DFT results

## InGaZnO₄ in the amorphous state, Zn atom (neighbours O at 1.86 and 1.92 Å; nearest metal Ga at 2.70 Å; 1.83 Å from the defect) with the most spin in its sphere at an O vacancy (charge +1; the missing O was bonded to 1 Ga and 2 Zn; nearest metals Zn at 1.8 Å, Ga at 1.8 Å, Zn at 2.3 Å, Zn at 2.6 Å and Zn at 3.2 Å)
r2SCAN results
remark: not checked against measurements; a learned potential made the glass; it may ionize in a larger cell; the isotropic part lacks core polarization; this form is never the stable one in HSE06
isotropic value of the ⁶⁷Zn hyperfine A tensor: 332 MHz
⁶⁷Zn hyperfine principal value (smallest in magnitude): 321 MHz
intermediate-magnitude principal value of the ⁶⁷Zn hyperfine tensor: 326 MHz
principal ⁶⁷Zn HFCC (largest in magnitude): 350 MHz

## non-crystalline Ga-Zn oxide of metal composition Ga:Zn = 1:5, Zn atom (neighbours O at 1.82, 1.87 and 2.02 Å; nearest metal Ga at 2.86 Å; 2.08 Å from the defect) at an O vacancy holding one H (charge 0; as H on metal; the missing O was bonded to 1 Ga and 3 Zn; nearest metals Ga at 1.7 Å, Zn at 2.1 Å, Zn at 2.1 Å, Zn at 2.5 Å and Ga at 3.2 Å)
HSE06 on r2SCAN geometries results
remark: not checked against measurements; a learned potential made the glass; the isotropic part lacks core polarization; this form is never the stable one in HSE06
isotropic value of the ⁶⁷Zn hyperfine A tensor: -6.1 MHz
⁶⁷Zn hyperfine principal value (smallest in magnitude): -0.3 MHz
intermediate-magnitude principal value of the ⁶⁷Zn hyperfine tensor: -7.4 MHz
principal ⁶⁷Zn HFCC (largest in magnitude): -10.8 MHz

## non-crystalline In–Ga–Zn oxide with [In]:[Ga]:[Zn] = 1:3:6, Zn atom (neighbours O at 1.87, 1.91, 1.93 and 2.24 Å; nearest metal Zn at 2.94 Å; 4.67 Å from the defect) at an O vacancy (charge +1; the missing O was bonded to 2 Ga and 2 Zn; nearest metals Ga at 1.8 Å, Zn at 2.2 Å, Zn at 2.4 Å, Ga at 3.0 Å and Zn at 3.1 Å)
LAK on r2SCAN geometries results
remark: not checked against measurements; a learned potential made the glass; it may ionize in a larger cell; the isotropic part lacks core polarization; this form is never the stable one in HSE06
isotropic value of the ⁶⁷Zn hyperfine A tensor: 33.0 MHz
⁶⁷Zn hyperfine principal value (smallest in magnitude): 32.0 MHz
intermediate-magnitude principal value of the ⁶⁷Zn hyperfine tensor: 32.4 MHz
principal ⁶⁷Zn HFCC (largest in magnitude): 34.7 MHz